When orthorhombic-I hafnia is calculated with HSE06, the calculated E_gap is 5.97 eV. As measured, HfO2 (phase not stated) has a band gap of 5.8 eV (approximate value). We ran r2SCAN on Ru4ZnGeSi3 (Cmcm) and found that its calculated E_gap is 0.00 eV. We ran r2SCAN+U+rVV10 on Co₆Ta₂O₉(TeO₃)₂ (No. 155) and found that its calculated E_gap is 2.43 eV. When PdBi₃ (No. 68) (spin polarization neglected) is calculated with r2SCAN, the mean atomic volume is 27.6 Å³/atom. When Cs₂HfTa₃O₉F₃ (No. 215) is calculated with r2SCAN, the G is 65 GPa and the modulus of elasticity in tension is 162 GPa. When a (110)-oriented surface of Cs₂AuH₂ (No. 139) is calculated with r2SCAN+rVV10, the surface energy σ is 0.27 J/m². When olivine-type MgMnGeO₄ is calculated with r2SCAN+U, the enthalpy of formation is -2.33 eV/atom. We ran r2SCAN on a (331)-oriented surface of Heusler Cu₂TiIn (No. 225) and found that its work function is 4.59 eV.